DFT results

PBEsol run on CN3Ta4 (R-3m), at a pressure of 7.5 GPa finished: volume change = -2.142 %
r2SCAN run on Br4CMg4 (I4/mmm), at a pressure of 1.5 GPa finished: volume change = -2.466 %
PBEsol run on HgAlO2 (R-3m), at 2 GPa finished: volume change = -1.451 %
PBEsol run on zirconium germanate (I-4m2), at a pressure of 2 GPa finished: volume change = -1.078 %
PBE+D3(BJ) run on BiClCuSb (P3m1), at a pressure of 2 GPa finished: volume change = -5.929 %
PBEsol run on Cl6CsRbSn2 (P4/mmm), at a pressure of 2 GPa finished: volume change = -6.484 %
PBE run on Hf5Sc (P-62m), at a pressure of 3 GPa finished: volume change = -2.865 %
rev-vdW-DF2 run on In2SbF (P-6m2), at 2 GPa finished: volume change = -6.501 %
PBE+D3(BJ) run on I7SeTa3 (P63mc), at a pressure of 2 GPa finished: volume change = -5.351 %
PBE run on Ba3P2SZn (P4/mmm), at a pressure of 1.5 GPa finished: volume change = -3.918 %
PBE run on SnPb5Si2 (P3m1), at 3 GPa finished: volume change = -7.695 %
r2SCAN run on CN4Nb5 (R-3m), at a pressure of 3 GPa finished: volume change = -0.942 %
PBEsol run on CN2Sr6Te (P4/mmm), at a pressure of 2 GPa finished: volume change = -3.772 %
PBEsol run on AlBrNNa (R3m), at a pressure of 2 GPa finished: volume change = -9.442 %
r2SCAN run on Ge2SeTe (P4/mmm), at a pressure of 0.5 GPa finished: volume change = -0.832 %
r2SCAN run on Au2In3Pd (R3m), at a pressure of 8 GPa finished: volume change = -7.134 %
r2SCAN run on GeSb2Se4 (I-4m2), at a pressure of 1 GPa finished: volume change = -1.684 %
PBEsol run on Ga2Se3 (R-3c), at 0.5 GPa finished: volume change = -0.650 %
PBEsol run on Zr2NO (R-3m), at 2.5 GPa finished: volume change = -1.063 %
PBE run on NbTi2Mo3N6 (P3m1), at 2.5 GPa finished: volume change = -0.793 %
PBEsol run on InN4Sc3 (R-3m), at a pressure of 20 GPa finished: volume change = -7.864 %
PBEsol run on Cu6Ir3Pt (P-6m2), at a pressure of 2 GPa finished: volume change = -0.860 %
PBEsol run on InSbSe3 (R3m), at 8 GPa finished: volume change = -9.815 %
PBE+D3(BJ) run on WNb3S7Se (P3m1), at 3 GPa finished: volume change = -4.995 %